1. Y₂RhIrGa₄ intermetallic in No. 38, iridium-193 Mössbauer spectra: r²SCAN quadrupole splitting (QS) at the Ir site 1.97 mm/s, Vzz(Ir) 11.1 ×10²¹ V/m², Ir-site field-gradient asymmetry parameter 1
2. BaIr₃Sn₂ intermetallic in No. 191, iridium-193 Mössbauer spectra: r²SCAN quadrupole splitting (QS) at the Ir site 0.70 mm/s, Vzz(Ir) 4.56 ×10²¹ V/m², Ir-site field-gradient asymmetry parameter 0.04
3. HfNbIr₂ intermetallic in No. 123, iridium-193 Mössbauer spectra: r²SCAN quadrupole splitting (QS) at the Ir site 0.29 mm/s, Vzz(Ir) 1.88 ×10²¹ V/m², Ir-site field-gradient asymmetry parameter 0.00
4. AuInGa intermetallic in No. 129, gold-197 Mössbauer spectra: r²SCAN quadrupole splitting (QS) at the Au site 0.16 mm/s, Vzz(Au) 1.47 ×10²¹ V/m², Au-site field-gradient asymmetry parameter 0.00
5. TlAuUS3 in Cmcm, 197Au Mössbauer spectrum: r2SCAN+rVV10 quadrupole splitting (QS) at the Au site -3.99 mm/s, Vzz(Au) -37.2 ×10²¹ V/m², Au-site field-gradient asymmetry parameter 0.25
6. Ca₆Au₂Ga intermetallic in No. 69, gold-197 Mössbauer spectra: r²SCAN quadrupole splitting (QS) at the Au site -0.52 mm/s, Vzz(Au) -4.85 ×10²¹ V/m², Au-site field-gradient asymmetry parameter 0.07
7. strontium tin iridium oxide Sr₂SnIrO₆ in No. 14, iridium-193 Mössbauer spectra: r²SCAN quadrupole splitting (QS) at the Ir site -4.45 mm/s, Vzz(Ir) -28.3 ×10²¹ V/m², Ir-site field-gradient asymmetry parameter 0.33
8. magnesium iridium germanide Mg₂IrGe₂ in No. 127, iridium-193 Mössbauer spectra: r²SCAN quadrupole splitting (QS) at the Ir site 4.57 mm/s, Vzz(Ir) 29.6 ×10²¹ V/m², Ir-site field-gradient asymmetry parameter 0.00
9. MgAuAl2 in Cmcm, 197Au Mössbauer spectrum: r²SCAN quadrupole splitting (QS) at the Au site 0.71 mm/s, Vzz(Au) 6.60 ×10²¹ V/m², Au-site field-gradient asymmetry parameter 0.26
10. Hf₂Ag₃Au intermetallic in No. 99, gold-197 Mössbauer spectra: r²SCAN quadrupole splitting (QS) at the Au site -0.72 mm/s, Vzz(Au) -6.80 ×10²¹ V/m², Au-site field-gradient asymmetry parameter 0.00
11. SrIrCu intermetallic in No. 74, iridium-193 Mössbauer spectra: r²SCAN quadrupole splitting (QS) at the Ir site -2.85 mm/s, Vzz(Ir) -18.5 ×10²¹ V/m², Ir-site field-gradient asymmetry parameter 0.02
12. Sc₃Ir₂In₃ intermetallic in No. 189, iridium-193 Mössbauer spectra: r²SCAN quadrupole splitting (QS) at the Ir site 2.64 mm/s, Vzz(Ir) 17.1 ×10²¹ V/m², Ir-site field-gradient asymmetry parameter 0.00
13. Y₂Au₆Al₃ intermetallic in No. 167, gold-197 Mössbauer spectra: r²SCAN quadrupole splitting (QS) at the Au site 1.14 mm/s, Vzz(Au) 9.87 ×10²¹ V/m², Au-site field-gradient asymmetry parameter 0.73
14. V₃Au₂ intermetallic in No. 139, gold-197 Mössbauer spectra: r²SCAN quadrupole splitting (QS) at the Au site -1.24 mm/s, Vzz(Au) -11.7 ×10²¹ V/m², Au-site field-gradient asymmetry parameter 0.01
15. LaPtAuSn₂ intermetallic in No. 129, gold-197 Mössbauer spectra: r²SCAN quadrupole splitting (QS) at the Au site -1.58 mm/s, Vzz(Au) -14.9 ×10²¹ V/m², Au-site field-gradient asymmetry parameter 0.00
16. Sc₃IrGa₂Al₃ intermetallic in No. 189, iridium-193 Mössbauer spectra: r²SCAN quadrupole splitting (QS) at the Ir site -1.43 mm/s, Vzz(Ir) -9.30 ×10²¹ V/m², Ir-site field-gradient asymmetry parameter 0.00
17. YMgIr4 in F-43m, 193Ir Mössbauer spectrum: r²SCAN quadrupole splitting (QS) at the Ir site -3.11 mm/s, Vzz(Ir) -20.2 ×10²¹ V/m², Ir-site field-gradient asymmetry parameter 0.00
18. BaSrAuI in R3m, 197Au Mössbauer spectrum: r2SCAN+rVV10 quadrupole splitting (QS) at the Au site 0.77 mm/s, Vzz(Au) 7.22 ×10²¹ V/m², Au-site field-gradient asymmetry parameter 0.00
19. TiRh4Ir in Cmmm, 193Ir Mössbauer spectrum: r²SCAN quadrupole splitting (QS) at the Ir site -1.71 mm/s, Vzz(Ir) -10.8 ×10²¹ V/m², Ir-site field-gradient asymmetry parameter 0.43
20. Sr₅AuAs₂O in No. 36, gold-197 Mössbauer spectra: r2SCAN+rVV10 quadrupole splitting (QS) at the Au site 2.81 mm/s, Vzz(Au) 26.2 ×10²¹ V/m², Au-site field-gradient asymmetry parameter 0.26
21. ScCu₂Au intermetallic in No. 139, gold-197 Mössbauer spectra: r²SCAN quadrupole splitting (QS) at the Au site -0.99 mm/s, Vzz(Au) -9.35 ×10²¹ V/m², Au-site field-gradient asymmetry parameter 0.00
22. Rb2Sr2IrO6 in C2/m, 193Ir Mössbauer spectrum: r²SCAN quadrupole splitting (QS) at the Ir site 0.18 mm/s, Vzz(Ir) 1.17 ×10²¹ V/m², Ir-site field-gradient asymmetry parameter 0.20
23. La3Ir2Si4 in C2/m, 193Ir Mössbauer spectrum: r²SCAN quadrupole splitting (QS) at the Ir site 2.14 mm/s, Vzz(Ir) 13.0 ×10²¹ V/m², Ir-site field-gradient asymmetry parameter 0.64
24. strontium iridium copper germanide SrIrCuGe₂ in No. 119, iridium-193 Mössbauer spectra: r²SCAN quadrupole splitting (QS) at the Ir site -1.83 mm/s, Vzz(Ir) -11.9 ×10²¹ V/m², Ir-site field-gradient asymmetry parameter 0.00
25. NiIrGa₂ intermetallic in No. 123, iridium-193 Mössbauer spectra: r²SCAN quadrupole splitting (QS) at the Ir site 0.60 mm/s, Vzz(Ir) 3.88 ×10²¹ V/m², Ir-site field-gradient asymmetry parameter 0.00
26. VRhAu intermetallic in No. 63, gold-197 Mössbauer spectra: r²SCAN quadrupole splitting (QS) at the Au site -1.75 mm/s, Vzz(Au) -16.0 ×10²¹ V/m², Au-site field-gradient asymmetry parameter 0.44
27. iron aluminum iridium oxide FeAlIrO₆ in No. 163, iridium-193 Mössbauer spectra: r²SCAN quadrupole splitting (QS) at the Ir site 1.16 mm/s, Vzz(Ir) 7.51 ×10²¹ V/m², Ir-site field-gradient asymmetry parameter 0.00
28. BaMgAuGa₂ intermetallic in No. 44, gold-197 Mössbauer spectra: r²SCAN quadrupole splitting (QS) at the Au site 2.36 mm/s, Vzz(Au) 22.1 ×10²¹ V/m², Au-site field-gradient asymmetry parameter 0.16
29. CaAuGa₅ intermetallic in No. 123, gold-197 Mössbauer spectra: r²SCAN quadrupole splitting (QS) at the Au site 0.27 mm/s, Vzz(Au) 2.51 ×10²¹ V/m², Au-site field-gradient asymmetry parameter 0.00
30. Ba₁₂Pt₅Au intermetallic in No. 12, gold-197 Mössbauer spectra: r2SCAN+rVV10 quadrupole splitting (QS) at the Au site -0.02 mm/s
31. gold chromium tin selenide AuCrSnSe₃ in No. 63, gold-197 Mössbauer spectra: r²SCAN quadrupole splitting (QS) at the Au site -3.80 mm/s, Vzz(Au) -35.8 ×10²¹ V/m², Au-site field-gradient asymmetry parameter 0.07
32. La₃Mg₃Ir₂Au intermetallic in No. 189, gold-197 Mössbauer spectra: r²SCAN quadrupole splitting (QS) at the Au site 1.32 mm/s, Vzz(Au) 12.4 ×10²¹ V/m², Au-site field-gradient asymmetry parameter 0.00